Simulation summary

A neutral V(O) center in RbMnO6I (P312, no. 149) (pure-element reservoirs, 27-atom supercell) was studied in DFT-PBEsol, where its formation energy equals 1.85 eV.

A neutral V(N) center in La2NTe (Cccm, no. 66) (pure-element reservoirs, 32-atom supercell) was studied in DFT-PBEsol, where its formation energy equals 3.29 eV.

A neutral V(In) center (next to 3 N) in In3Al3N2As4 (P3m1, no. 156) (pure-element reservoirs, 36-atom supercell) was studied in DFT-r2SCAN, where its formation energy equals 4.30 eV.

A neutral Ca-on-Y antisite (site 1 of 2) in Ca2Y3S6 (C2/m) (33-atom cell, from the pure elements) was studied in DFT-HSE06 (remark: doubtful: it includes the strain energy of another functional's geometry), where its formation energy equals -0.08 eV.

Within BEEF-vdW, a neutral Ge-on-Zn antisite (8-fold site) in Ru4Zn2SnGe (P4/mmm) (32-atom cell, from the pure elements) (remark: doubtful: it includes the strain energy of another functional's geometry) is found to have a formation energy of -0.67 eV.

A neutral V(Mg) center (13-fold site) in Mg3Ag2Ga4Al2 (P-3m1, no. 164) (pure-element reservoirs, 44-atom supercell) was studied in r²SCAN+rVV10 (remark: doubtful: it includes the strain energy of another functional's geometry), where its formation energy equals 1.11 eV.

Within MS0, a neutral Cr(Al) center in CrAl (Fd-3m, no. 227) (Cr-rich environment, 32 atoms per supercell) (remark: doubtful) is found to have a formation energy of -0.22 eV.

Within r²SCAN+D3(BJ), a neutral Sn-on-Ti antisite in TiSnSe2Te2 (P2/m) (24-atom cell, from the pure elements) is found to have a formation energy of 2.32 eV.

Within r²SCAN+SOC, a neutral V(As) center (site 6 of 6) in ordered Ga0.5Al0.5As (Pm, no. 6) (pure-element reservoirs, 48-atom supercell) (remark: doubtful: it includes the strain energy of another functional's geometry) is found to have a formation energy of 4.04 eV.

Within DFT-HSE06, a neutral Rh(P) center in La3Rh9P2 (P-3m1, no. 164) (pure-element reservoirs, 28-atom supercell) (remark: doubtful: it includes the strain energy of another functional's geometry) is found to have a formation energy of 5.72 eV.

Within TPSS, a neutral V(Sn) center (site 2 of 2) in ordered Sn0.125Si0.375Ge0.5 (Pm, no. 6) (pure-element reservoirs, 32-atom supercell) (remark: doubtful: it includes the strain energy of another functional's geometry) is found to have a formation energy of 1.33 eV.

A neutral Pt vacancy (site 2 of 5) in MoCrPt14 (P4/mmm) (32-atom cell, from the pure elements) was studied in MACE-MPA-0 (machine-learned potential), where its formation energy equals 0.84 eV.

Within DFT-HSE06, a neutral As(Al) center (next to 2 As and 2 P) in InAl3P2As2 (P-4m2, no. 115) (pure-element reservoirs, 32-atom supercell) (remark: doubtful: it includes the strain energy of another functional's geometry) is found to have a formation energy of 2.91 eV.

A neutral Sn(i) center in Pb5Sn3SSe7 (Pm, no. 6) (pure-element reservoirs, 32-atom supercell) was studied in TM (remark: doubtful: it includes the strain energy of another functional's geometry), where its formation energy equals 1.73 eV.

A neutral Na interstitial in NaY3SiS7 (P63) (24-atom cell, from the pure elements) was studied in DFT (LDA) (remark: doubtful: it includes the strain energy of another functional's geometry), where its formation energy equals 1.22 eV.

Neutral antisite vanadium on the Se sublattice in V5Se2S2 (C2/m, no. 12) (pure-element reservoirs, 27-atom supercell) was studied in r²SCAN+rVV10+SOC (remark: doubtful: it includes the strain energy of another functional's geometry), where its formation energy equals 3.39 eV.

A neutral Zr vacancy in ZrSn2Se6 (P-3m1) (36-atom cell, from the pure elements) was studied in r²SCAN+D3(BJ), where its formation energy equals 7.37 eV.

A neutral Sc-on-Li antisite in LiSc2NbN4 (Fmm2) (32-atom cell, from the pure elements) was studied in DFT-PBEsol, where its formation energy equals -2.95 eV.

A neutral Ag(Sr) center in SrYAgSe3 (P21/m, no. 11) (pure-element reservoirs, 24-atom supercell) was studied in DFT-PBEsol, where its formation energy equals 4.95 eV.

A neutral V(Al) center in Y2InAlN4 (Pm, no. 6) (pure-element reservoirs, 32-atom supercell) was studied in MACE-MPA-0+D3(BJ) (machine-learned potential), where its formation energy equals 6.01 eV.

Within DFT-HSE06, a neutral Sr(i) center in SrRhO6At (P312, no. 149) (pure-element reservoirs, 27-atom supercell) (remark: doubtful: it includes the strain energy of another functional's geometry) is found to have a formation energy of -2.51 eV.

A neutral O vacancy in GdNi2O4 (I41/a) (28-atom cell, from the pure elements) was studied in DFT-PBEsol, where its formation energy equals 3.25 eV.

A neutral Au(Ta) center (site 1 of 2) in Ta4AuC2P (P-6m2, no. 187) (pure-element reservoirs, 32-atom supercell) was studied in OFR2 (remark: doubtful: it includes the strain energy of another functional's geometry), where its formation energy equals 5.25 eV.

Within DFT-HSE06, a neutral Pd(Sn) center in Pd2CuSn (P4/mmm, no. 123) (pure-element reservoirs, 32-atom supercell) (remark: doubtful: it includes the strain energy of another functional's geometry) is found to have a formation energy of 0.38 eV.

A neutral Al-on-Ga antisite in InGa2Al5N8 (C222) (32-atom cell, from the pure elements) was studied in DFT-HSE06 (remark: doubtful: it includes the strain energy of another functional's geometry), where its formation energy equals -1.85 eV.

Within DFT-r2SCAN, a neutral V(Pb) center (site 2 of 2) in Pb3Zr2TiO9 (Amm2, no. 38) (pure-element reservoirs, 30-atom supercell) is found to have a formation energy of 5.02 eV.

A neutral Ni vacancy (next to 3 P) in La2Ni2AsP (P-6m2) (24-atom cell, from the pure elements) was studied in PET-OMat-S (machine-learned potential), where its formation energy equals 0.79 eV.

A neutral Rh-on-Y antisite (9-fold site) in Y5Rh2Pd (Fmmm) (32-atom cell, from the pure elements) was studied in DFT-PBEsol, where its formation energy equals 0.72 eV.

Within vdW-DF2, a neutral V(S) center (site 1 of 5) in Mo3ReS5Se3 (Cm, no. 8) (pure-element reservoirs, 24-atom supercell) (remark: doubtful: it includes the strain energy of another functional's geometry) is found to have a formation energy of 2.68 eV.

A neutral Sc vacancy in Sc6ZrS8 (Fm-3m) (30-atom cell, from the pure elements) was studied in DFT (LDA) (remark: doubtful: it includes the strain energy of another functional's geometry), where its formation energy equals 2.48 eV.

A neutral Xe(i) center in CaScSb (P4/nmm, no. 129) (pure-element reservoirs, 24-atom supercell) was studied in DFT-r2SCAN, where its formation energy equals 5.45 eV.

Within PET-OMat-S+D3(BJ) (machine-learned potential), a neutral Ga vacancy (next to 2 As, 1 P and 1 Sb) in Ga6PAs4Sb (Pm) (24-atom cell, from the pure elements) is found to have a formation energy of 2.55 eV.